Calculated properties

Ga1 O3 Pr1 (#167)
functional: r²SCAN+U
atomic volume: 11.6 Å^3/atom